DFT results

r2SCAN+rVV10 predicts that W₃NaSe₉ [#1] has an ω_p,max/ω_p,mid of 6.2.
r2SCAN+rVV10 gives Nb₂NiS₅ [#63] an ω_p,max/ω_p,mid of 2.5.
r2SCAN+rVV10 gives CsP₂ [#63] an ω_p,max/ω_p,mid of 3.1.
r2SCAN+rVV10 gives K3Pt2H8 [P4/mmm] an ω_p,max/ω_p,mid of 17.4.
r2SCAN+rVV10 gives Ca₂NiCN₃ [#47] an ω_p,max/ω_p,mid of 4.0.
r2SCAN+rVV10 predicts that PbCa₃N [#62] has an ω_p,max/ω_p,mid of 13.1.
r2SCAN+rVV10 gives Th₂CuTe₆ [#11] an ω_p,max/ω_p,mid of 15.3.
r2SCAN+rVV10 gives RbK2PtGe4 [Pmmn] an ω_p,max/ω_p,mid of 4.2.